Computed values

YAgSnPbS4 (space group P2/m, no. 10); MACE-MPA-0 (machine-learned potential) (remark: doubtful: the cell and its end members may not have kept one structure); mixing energy relative to YAgSn2S4 and YAgPb2S4 in the P2/m structure -8.447 meV per atom